1. MgO [Fm-3m, No. 225], Ge atom occupying a Mg lattice site (GeMg), charge 0, atom: Mg with 6 O at 2.01 to 2.11 Å, 4.3 Å from the defect: HSE06 ΔSCF on r²SCAN geometries (remark: such values missed their lab check, which had only other elements; the frozen core may make Mg's shifts 10 to 20% too large) Mg 2p core-level shift relative to the perfect crystal -0.24 eV